Computed values

compound, symmetry, theory, result
Li3HfV2S6, "C2/m, #12", r²SCAN, nearest neighbours (V–S) 2.44 Å; nearest neighbours (Hf–S) 2.52 Å; nearest neighbours (Li–S) 2.55 Å
CoRuGaSi, F-43m, r²SCAN, nearest neighbours (Co–Ga) 2.50 Å; nearest neighbours (Co–Si) 2.50 Å; nearest neighbours (Ru–Ga) 2.50 Å